Simulation summary

orthorhombic MnFe5Ni4 in Pmmm
functional: r2SCAN
remark: doubtful
formation energy: -0.03 eV per atom

orthorhombic HgZn2S3 in Cmc21
functional: r2SCAN
formation energy: -0.72 eV per atom

InGaS2 in C2/c
functional: r2SCAN
formation energy: -0.69 eV per atom

tetragonal MnCoTe2 in P-4m2
functional: HSE06
remark: doubtful: it includes the strain energy of another functional's geometry
formation energy: -0.35 eV per atom

hexagonal Zr3Ti3CoS2 in P-62m
functional: BLYP
remark: doubtful: it includes the strain energy of another functional's geometry
formation energy: -0.75 eV per atom

monoclinic Ru3PtZn in C2/c
functional: HSE06
formation energy: 0.03 eV per atom

orthorhombic Fe2CoNi3 in Cmmm
functional: WC
remark: doubtful: it includes the strain energy of another functional's geometry
formation energy: -0.06 eV per atom

Ca2RuZn6 in P-3m1
functional: PBEsol
formation energy: -0.19 eV per atom

Ca4H7F in P-43m
functional: PBEsol+D3
formation energy: -1.14 eV per atom

tetragonal Sr2AlBiO6 in I4/m
functional: PBEsol
formation energy: -2.34 eV per atom

tetragonal NiTe (nickel(II) telluride) in I4/m
functional: PBEsol
formation energy: -0.20 eV per atom
experimental value: NiTe (NiAs type, P63/mmc): formation enthalpy -37.6 kJ/mol (298 K)

monoclinic Y6AsS5 in C2/m
functional: PET-MAD-S 1.6 (machine-learned potential)
formation energy: -2.24 eV per atom

trigonal CuAuAg7 in P312
functional: MACE-MPA-0 (machine-learned potential)
formation energy: 0.01 eV per atom

tetragonal YbFe4Ge2 in P42/mnm
functional: r2SCAN
remark: doubtful: it includes the strain energy of another functional's geometry
formation energy: -0.13 eV per atom

As4O2SeS3 in Cm
functional: SOGGA
remark: doubtful: it includes the strain energy of another functional's geometry
formation energy: -0.43 eV per atom

monoclinic Ca2Pd2In in C2/c
functional: PET-OMAD-S (machine-learned potential)
formation energy: -0.71 eV per atom

MnSbTe in P3m1, sheet, 1 layer
functional: r²SCAN+rVV10
formation energy: -0.03 eV per atom

orthorhombic ScTaC2 in Pmmn
functional: revTPSS
remark: doubtful: it includes the strain energy of another functional's geometry
formation energy: -0.82 eV per atom

tetragonal SrRh2Ga2 in I4/mmm
functional: r2SCAN
formation energy: -0.76 eV per atom

monoclinic Ir2Sb2TeS in P21
functional: r2SCAN
formation energy: -0.49 eV per atom

orthorhombic TaNbMnB4 in Imm2
functional: r2SCAN
formation energy: -0.70 eV per atom

monoclinic Ga6As3P2Sb in Cm
functional: PBEsol
formation energy: -0.16 eV per atom

monoclinic Al3Ga2N3As2 in C2
functional: HSE06
formation energy: -0.64 eV per atom

alpha-magnesium silver antimonide
functional: mBEEF
remark: doubtful: it includes the strain energy of another functional's geometry
formation energy: -0.29 eV per atom